Simulation summary

Within rev-vdW-DF2 on r²SCAN+rVV10 geometries, one Kr atom in Si2N2O (amorphous) (at the bottleneck of one cell, ring of 6 Si, 2 N and 4 O atoms, centered 1.98 Å from the nearest atom of the unperturbed glass, shortest contact Kr–N 2.44 Å) (remark: not checked against measurements; a learned potential made the glass) is found to have an overall permeation barrier along the optimal minimum-energy path (MEP) through the glass, referenced to the isolated gas species of 4.92 eV and a diffusion energy barrier ΔE_diff (top of the easiest pathway through the glass, with the lowest-energy site as zero) of 5.19 eV.